Computed values

Crystal	Space group	Case	Theory	Atomic volume [A^3/atom]
Al₂NiAgTi₂	P6̄m2, hexagonal	-	OFR2	14.9
PdPtFe₂	P4/mmm, tetragonal	-	r2SCAN	13.8
SnInHf	Cmcm, orthorhombic	-	HSE06	22.3
Ga₅PN₃Sb	R3m, rhombohedral	-	PET-OMAD-S (machine-learned potential)	15.8
ScSb₂Se₂S₂Br	C2/m, monoclinic	+2% uniaxial strain along [010]	LDA	23.3
VMo3Cu4Al4	I4mm	at 4 GPa	HSE06	13.6
In2S2Se	R-3m	-	vdW-DF-cx	23.2
Mo3SnS7Se	P3m1	-	BEEF-vdW	21.1